Formula, Space group, System, Method, Remark, Result
RuIr2Co intermetallic, #8, -, DFT-PBEsol, -, cell length a 9.607 Å; unit cell dimension b 2.683 Å; lattice parameter c 4.593 Å; crystal density 17.34 g/cm3; ⟨dNN⟩ 2.598 Å; angle between the a and c axes of the conventional cell 118.3 °
K2InTiCl6 (potassium indium titanium chloride), #148, -, DFT (LDA), doubtful: it includes the strain energy of another functional's geometry, E_f -1.7 eV atom⁻¹
LaY3In2 intermetallic, #26, "(110) facet, 9.3 Å film", DFT (r2SCAN), -, N(E) within ~0.2 eV of EF 0.791 states/eV per atom
Y5Co2Si (yttrium cobalt silicide), #69, "zinc at the cobalt position (site 1 of 2), 1 in 8", MS-B86bl, -, N(E) within ~0.4 eV of EF 0.970 states/eV per atom